DFT results

MgMn5O8 [#119], Fe replacing Mn (site 1 of 2), 1 of 10 replaced
functional: PBEsol
remark: not the ground state
total spin magnetic moment of the cell: 40.99 Bohr magnetons
maximum atom-resolved spin moment: 4.296 Bohr magnetons

Sr3HfFe2O9 [#164], Mn replacing Fe, 1 of 6 replaced
functional: r2SCAN
total spin magnetic moment of the cell: 23 Bohr magnetons

Mg2VRh5B2 [P4/mbm], Ti substituting for V, 1 in 4
functional: r2SCAN+rVV10
remark: doubtful
total spin magnetic moment of the cell: 1.257 Bohr magnetons

SrCdSbBr [R-3m], Se substituting for Sb, 1 in 8
functional: LDA
remark: doubtful
total spin magnetic moment of the cell: 0.417 Bohr magnetons
maximum atom-resolved spin moment: 0.047 Bohr magnetons

Ga2GeO5 [#58], C replacing Ga (5-fold site), 1 of 8 replaced
functional: r2SCAN+D3(BJ)-ATM
remark: doubtful
total spin magnetic moment of the cell: 0.500 Bohr magnetons
maximum atom-resolved spin moment: 0.090 Bohr magnetons

LiLa2FeO6 [#148], Pd replacing Fe, 1 of 4 replaced
functional: AM05
remark: not the ground state
total spin magnetic moment of the cell: 10 Bohr magnetons
maximum atom-resolved spin moment: 2.253 Bohr magnetons

AgCN4H4 [#2], neutral H monovacancy (site 4 of 4), periodic cell with 40 atoms
functional: rVV10
total spin magnetic moment of the cell: 1 Bohr magnetons

trigonal Se, substitutional Mo dopant, 5.56% Mo doping
functional: rVV10
remark: doubtful: the moment doesn't fit the electron count, so bands are partly filled on this k-mesh
total spin magnetic moment of the cell: 1.557 Bohr magnetons
maximum atom-resolved spin moment: 1.011 Bohr magnetons